Computed values

amorphous InGaZnO4, H atom (neighbours Ga at 1.64 Å (which has 3 O), Zn at 1.86 Å (2 O); nearest O at 2.53 and 2.73 Å) at an O vacancy holding one H (charge -1; as H on metal; the missing O was bonded to 1 In, 2 Ga and 1 Zn; nearest metals Zn at 1.8 Å, Ga at 2.2 Å, Ga at 2.4 Å, In at 2.5 Å and Ga at 2.9 Å) | HSE06 on r²SCAN geometries (remark: such values missed their lab check, which had only other elements; a learned potential made the glass; it may ionize in a larger cell; metals trap two of the electrons, and in HSE06 such forms are almost never as stable as charge +1; includes a lasting rearrangement of the glass) | ²H C_Q: 0.053 MHz | η (EFG): 0.36
hcp Ru(0001) / Nb-terminated A15 Nb3Al(001) junction, bottom-to-top order, 17:4 surface-cell match, maximum strain 1.6%, 7° twist between close-packed rows of successive crystals | r²SCAN (remark: this method missed its lab check; an idealized interface; it has moments that may be an artifact) | work of adhesion between lower Ru and upper Nb$_{3}$Al: 5.34 J/m²
aqueous conversion of [MoO2Cl2(OH)(H2O)]⁻ (distorted octahedral, singlet) to [MoO2Cl2(OH)]⁻ (square pyramidal, singlet), balancing H2O in the liquid state | PBE0-D3(BJ)/SMD//B3LYP-D4 with no outer waters (remark: not checked against measurements) | change in standard Gibbs free energy at 25 °C: -5.1 kJ mol⁻¹
reactant complex of the gas-phase abstraction Al(CH3CH(CH3)O)(CH3)2 + OH → Al(CH3C(CH3)O)(CH3)2 + H2O, doublet state | PBE0-D3(BJ)//ωB97X-D3(BJ) (remark: not checked against measurements) | ΔH(298 K) relative to separated reactants: -212.1 kJ mol⁻¹
one Mn atom on a perfect, vacancy-free 1H-MoTe$_{2}$ ML sheet (freestanding), at the top of the penetration barrier | r²SCAN+rVV10 | out-of-plane distance from the center plane of the sheet: 2.42 Å | QTAIM charge of Mn: 0.69 e | m$_{Hirshfeld}$(Mn): 3.88 μB | total spin magnetic moment: 5 μB | nearest-neighbour Mn–Te distance: 2.41 Å | nearest-neighbour Mn–Mo distance: 2.89 Å
gas-phase reaction CuCp + H2O → Cu(OH) + CpH | transition-state theory on r²SCAN-D4//PBE0-D3(BJ) (remark: not checked against measurements; the saddle lies below the separated products; the barrier from the reactants' complex may be much higher) | log10 of the pseudo-first-order rate constant in s⁻¹ at 100 Pa of co-reactant and 200 °C: 1.6 | log10 of the pseudo-first-order rate constant in s⁻¹ at 100 Pa of co-reactant and 300 °C: 2.7 | log10 of the pseudo-first-order rate constant in s⁻¹ at 100 Pa of co-reactant and 400 °C: 3.4
single gas-phase pair of neutral Mn and Co atoms, collision treated classically, repulsive wall only, lowest state found, as a function of relative translational energy | scalar-relativistic MP2 (remark: not checked against measurements; less sure, as one determinant describes the pair poorly; far from CCSD(T), as second order isn't enough) | σ$_{m}$ at 100 eV: 2.93 Å² | σ$_{m}$ at 300 eV: 1.86 Å² | σ$_{m}$ at 1000 eV: 1.02 Å² | σ$_{m}$ at 3000 eV: 0.542 Å²
WSi2 in I4/mmm, free-standing 1.14 nm thick (110) film, 5 atomic layers | r²SCAN (remark: this method missed its lab check on elements' work functions) | work function: 4.25 eV